formula  symmetry  case  method  remark  energy of formation [eV/atom]
BeZnSiGeAs4  P1  -  SevenNet-0+D3(BJ) (machine-learned potential)  -  -0.16
Hf5S2Se6Te2  P3m1  -  DFT-LDA  doubtful: it includes the strain energy of another functional's geometry  -1.29
NdCuGa3  I4mm  -  rMS-RPBEl  -  -0.57
Hg2Zn5S7  I-4m2  -  MACE-MPA-0+D3(BJ) (machine-learned potential)  -  -0.67
Ba2P2O5  P4/mmm  -  SCAN  doubtful: it includes the strain energy of another functional's geometry  -2.04
HfZrVS6  P3m1  -  PET-OMat-S+D3(BJ) (machine-learned potential)  -  -1.38
Hf4Si2CO  P-3m1  -  SOGGA  -  -1.18
Ge6SiC  P3m1  -  DFT (PBEsol)  -  0.33
Cu3HgTe4  P-43m  -  DFT (r2SCAN)  -  0.00
TiW3Co8  P-4m2  -  SevenNet-l3i5 (machine-learned potential)  -  -0.20
BeCu2GeSe4  Ama2  -  DFT (r2SCAN)  doubtful: it includes the strain energy of another functional's geometry  -0.37
Ti3V3MoCo  R-3  -  hybrid DFT (HSE06)  -  0.07
Ti3Ir2NiIn2Si  Amm2  ordered Pm structure with 55% unlike-atom pairs  DFT (PBEsol)  -  -0.63
CoPtV2Si4  Pm  -  vdW-DF-cx  doubtful: it includes the strain energy of another functional's geometry  -0.44
Ba4SbTe2Br  I4/mmm  -  DFT (PBEsol)  -  -1.69
Tl2ZnS2  Ibam  -  hybrid DFT (HSE06)  doubtful: it includes the strain energy of another functional's geometry  -0.51